First-principles data

PBE gives Mg substituting for Li (site 4 of 5) in Li5PCl2 (P2/m) (1 in 20) a M_tot per cell of 0.998 μ_B and a maximum local spin moment of 0.100 μ_B.